DFT results

MoZrP (10-10) (P-62m), 17.9 Å slab / SevenNet-0 (machine-learned potential) / E_surf: 1.85 J/m^2